| compound | space group | case | functional | remark | result |
|---|---|---|---|---|---|
| Ta₂O₅ with an amorphous structure | - | reaction Ta-O + H2 → Ta-H + H-O of one molecule with one Ta-O bond, for cleavage of one 1.92 Å bond selected for a low transition-state energy, where the attacked Ta has 5 O neighbors and the departing O has 2 Ta neighbors, with an Ta–O–Ta angle of 132° | rev-vdW-DF2 on r²SCAN+rVV10 geometries | the same calculation in r2SCAN+rVV10 missed its lab check on reaction energies; a learned potential made the glass; the search is unsure in glasses with a metal; reducing the cations instead may be far more favourable; the attacked bond doesn't fully break | reaction energy ΔE referenced to the isolated molecule and the bare glass, negative if favorable 0.65 eV |
| atomic F adsorbed on α-cristobalite SiO2(101) with 4.9 Si-CH3 per nm² | - | coverage 0.61 per nm², reacted: on 1 Si, CH3 came loose from the slab, and in the surface 1 Si-C bond opened | rev-vdW-DF2//r²SCAN+rVV10 | not checked against measurements; other products may be lower | energy of reactive adsorption from the gas phase, negative for exothermic adsorption -3.15 eV |
| amorphous indium zinc oxide with an atomic In:Zn ratio of 1:3 | - | H atom (of a hydroxyl; nearest O at 0.972 and 2.11 Å; its O has Zn at 2.12 Å (which has 5 O), Zn at 2.14 Å (4 O), In at 2.25 Å (5 O)) at an O vacancy holding two H (charge +2; as one H on metal and a hydroxyl; the missing O was bonded to 1 In and 3 Zn; nearest metals Zn at 2.0 Å, Zn at 2.3 Å, Zn at 2.4 Å, In at 2.4 Å and Zn at 3.2 Å) | r2SCAN | such values missed their lab check, which had only other elements; a learned potential made the glass | ²H QCC (C_Q) 0.276 MHz; quadrupole asymmetry parameter η 0.04 |
| amorphous In-Zn oxide (In:Zn = 2:1) | - | In atom (neighbours O at 2.10, 2.12, 2.16, 2.18 and 2.41 Å; nearest metal In at 3.27 Å; 3.98 Å from the defect) at an O vacancy (charge +1; the missing O was bonded to 4 In; nearest metals In at 1.7 Å, In at 2.4 Å, In at 2.5 Å, In at 2.8 Å and Zn at 3.6 Å) | LAK on r²SCAN geometries | not checked against measurements; a learned potential made the glass; it may ionize in a larger cell; the isotropic part lacks core polarization; this form is never the stable one in HSE06 | ¹¹⁵In isotropic hyperfine coupling constant 61.0 MHz; principal value of A(¹¹⁵In) with the smallest magnitude 55.0 MHz; intermediate-magnitude principal value of the ¹¹⁵In hyperfine tensor 56.0 MHz; ¹¹⁵In hyperfine coupling tensor principal component (largest in magnitude) 71.0 MHz |
| pristine TiN (100) facet | - | intact adsorbed Mo(CO)6, 0.86 nm⁻² coverage | r²SCAN on r²SCAN+rVV10 geometries | - | electron work function (EWF) with adsorbate 3.83 eV |
| reaction CH₂CHCHCH₂* + O* → CH₂CHCHCH* + OH* on the Ru(0001) surface | - | - | rev-vdW-DF2 | - | r(C···H) of the scissile bond in the transition structure 1.49 Å; H-O bond length in the transition state (forming bond) 1.27 Å; magnitude of the imaginary frequency at the transition state in the rigid-slab approximation 1561 cm⁻¹; net adsorbate charge at the transition state from Bader analysis -1.15 e; ZPE correction to Ea,fwd -0.13 eV |
| the gas-phase dissociation GaEt2Cl⁻ → GaEt2 + Cl⁻ | - | - | ωB97M-V//ωB97X-D3(BJ) | not checked against measurements | energy change on dissociation at 0 K 1.62 eV |
| CH₂NH_ad → CH₂N_ad + H_ad on Al-terminated γ-TiAl (110) | - | - | rev-vdW-DF2 | not checked against measurements | surface reaction energy ΔE, each adsorbate in its own cell -1.04 eV |
| reaction of the HF₂⁻ anion with Ge(OH)₂F–OGe(OH)₃ (model compound for GeO₂) that cleaves the Ge–O linkage in water | - | 3 additional explicit H₂O, etchant at 1 mol L⁻¹, associative reaction path | r²SCAN-D4/SMD//B3LYP-D4 | this method missed its lab check | relative Gibbs energy of TS4 (Ge-O bond breaking, 25 °C, separated reactants set to zero) -17.6 kJ mol⁻¹; Gibbs free energy of the product complex relative to the separated reactants at 25 °C -42.7 kJ mol⁻¹ |
| O-O bond scission in adsorbed O₂ to give 2 O* on Rh(111) precovered by 9.9 O nm⁻² | - | cell cross-section 1.01 nm^2 | harmonic transition-state theory on rev-vdW-DF2 | this method missed its lab check on clean surfaces' barriers; the layer rearranges into a higher form than its reference, and a lower one may exist; the search may have missed a lower arrangement of the layer | log₁₀ of the forward rate constant kf (s⁻¹) at 200 °C 6.8; log₁₀ of the forward rate constant kf (s⁻¹) at 300 °C 7.9; log₁₀ of the forward rate constant kf (s⁻¹) at 400 °C 8.6; log10 of the backward rate constant in site⁻¹ s⁻¹ at 300 °C and unit coverages -1.8 |
| In-Ga-Zn oxide (amorphous, 3:1:2 metal atomic ratio) | - | Ga atom (bonded to 4 O; 3.52 Å from the defect) at an O vacancy holding one H (charge +1; as H on metal; the missing O was bonded to 1 In and 3 Zn; nearest metals Zn at 2.0 Å, In at 2.1 Å, Zn at 2.4 Å, Zn at 2.5 Å and Zn at 3.4 Å) | r2SCAN | not checked against measurements; a learned potential made the glass; without the cell's charged background, about 0.2 eV higher per unit of positive charge; with the core hole its sign may differ | Ga 1s binding energy shift without final-state effects, relative to the Ga average in the defect-free film 0.20 eV; initial-state ΔBE(Ga 1s) vs. the same atom without the defect 0.25 eV |
| zirconium disilicide | Cmcm | H interstitial defect (Hᵢ), most favorable position, H surrounded by 2 Si and 2 Zr atoms | r2SCAN | - | net Bader charge of hydrogen -0.67 e; Bader atomic volume of hydrogen 5.1 Å3 |